Computed values

InGa4AlSb6 (P3m1), under uniaxial strain of -3% in the [11-20] direction / HSE06 / computed E_gap: 0.39 eV
RbTaOI3Br (P1) / rVV10 / compression modulus: 21 GPa
CsRb2InBrCl3 (Pm) / HSE06 (remark: doubtful: the cell and its end members may not have kept one structure) / alloy formation enthalpy from the P2/m parent compounds CsRb2InBr4 and CsRb2InCl4: 4.864 meV per atom
CaMgPd2Al2 (P-3m1) / MS2 / volume per atom: 19.3 Å^3/atom
MgIrAgAl (F-43m) / MACE-MPA-0 (machine-learned potential) / compression modulus: 128 GPa
ZnIn3AsTe4 (P1) / r²SCAN+D4 / formation energy: -0.46 eV atom⁻¹
GaAl2B2N5 (Imm2), at 2 gigapascals / r²SCAN (remark: without LO-TO splitting) / top zone-centre optical mode: 1006 cm⁻¹
NaBa4B3N6 (Im-3m) / GGA-PBEsol / formation energy: -1.07 eV atom⁻¹
Hg2Zn2SSe3 (R3m) / r²SCAN+D3(BJ)+SOC / volume per atom: 24.6 Å^3/atom
BePbPAs (I212121) / PET-OMAD-S (machine-learned potential) (remark: without LO-TO splitting) / top zone-centre optical mode: 567 cm⁻¹
Be2Ta (P6/mmm), on the lattice of Be2Zr / HSE06 / mean density of states in a window of roughly ±0.2 eV centred on EF: 0.305 states/eV per atom / ⟨vF⟩: 6.231 10⁵ m/s
La6AlInC2 (Fm-3m) / N12-SX / volume per atom: 29.0 Å^3/atom